Computed values

DFT (r2SCAN) run on In4AlN2As3 (space group R3m), (11-20) surface, 5.9 Å film finished: surface energy per unit area = 0.58 J m⁻²
DFT (r2SCAN) run on Cs4HClBr2 (space group P2/m, no. 10), Te incorporated on the Br sublattice (TeBr) (site 2 of 2), substitution level 1/8 finished: total magnetization of the cell = 1 μ_B, maximum local spin moment = 0.770 μ_B
DFT (r2SCAN) run on Ir5Ru (1 0 0) (space group Cmmm, no. 65), d_slab = 5.7 Å finished: average nearest-neighbor distance = 2.635 Å, slab thickness d between the centres of the outermost atoms = 3.684 Å, shortest interatomic distance = 2.620 Å
DFT (PBEsol) run on ZrPt6Ag (space group P4/mmm) finished: D(E) averaged from about 0.4 eV below to about 0.4 eV above E_F = 0.788 states/eV per atom
vdW-DF2 run on ordered NbW0.8Mo0.2 (1 1 0) (space group P4/mmm, no. 123), d_slab = 9.1 Å (remark: doubtful) finished: D(E) averaged from about 0.2 eV below to about 0.2 eV above E_F = 0.842 states/eV per atom
SevenNet-l3i5 (machine-learned potential) run on Mg6Ba2Ge3 (space group P-62m, no. 189) finished: volume = 27.0 Å^3/atom
DFT (PBEsol) run on Ga2In4PAs5 (space group Pm, no. 6) finished: arithmetic mean of the Voigt and Reuss shear moduli = 30.93 GPa, modulus of elasticity (Hill average) = 79.31 GPa, ν (Hill average) = 0.282, estimated Vickers hardness (empirical correlation) = 4.670 GPa
DFT (r2SCAN) run on rocksalt SnSe, Ta incorporated on the Sn sublattice (TaSn), substitution level 1/16 (remark: doubtful: the moment doesn't fit the electron count, so bands are partly filled on this k-mesh) finished: total magnetization of the cell = 2.235 μ_B, maximum local spin moment = 1.289 μ_B
vdW-DF run on Sr4Zn3Ge (space group Pmm2) finished: D(E) averaged from about 0.4 eV below to about 0.4 eV above E_F = 0.737 states/eV per atom
DFT (PBEsol) run on Cu3CoSc4 (space group P4/mmm, no. 123) finished: lowest zone-center optical phonon frequency (negative if imaginary) = 74.50 1/cm
DFT (r2SCAN) run on Ni5Co4Fe3 (space group P-4m2, no. 115), neutral vacancy on the Fe sublattice (VFe) (next to 6 Co and 6 Ni), calculated in a cell of 48 atoms finished: D(E) averaged from about 0.4 eV below to about 0.4 eV above E_F = 0.689 states/eV per atom, spin polarisation near the Fermi level = -62.68 %, total magnetization of the cell = 72.98 μ_B, maximum local spin moment = 2.991 μ_B
DFT (PBEsol) run on Ba3HfZr2P6 (space group C2/m) finished: E_form = -1.19 eV/atom
PET-MAD-S 1.6 (machine-learned potential) run on Ca2AlGa7 (space group C222) finished: largest normal-mode wavenumber at the simulation cell's Brillouin-zone center = 279.4 1/cm, mixing energy relative to CaAl4 and CaGa4 in the I4/mmm structure = -17.25 meV per atom
MS-B86bl run on Sn4GeSi7 (space group Cm), neutral Si vacancy (site 2 of 7), 36-atom cell, from the pure elements (remark: doubtful: it includes the strain energy of another functional's geometry) finished: energy of formation = 1.30 eV
optPBE-vdW run on AuZnGe (space group F-43m), (110) surface, 8.6 Å film finished: electron work function = 4.71 eV
MS0 run on AlNb12Si5C6 (space group P-62m, no. 189) (remark: doubtful: the average over energy may be far from the value at the Fermi level itself, and can even change the other way) finished: D(E) averaged from about 0.4 eV below to about 0.4 eV above E_F = 0.370 states/eV per atom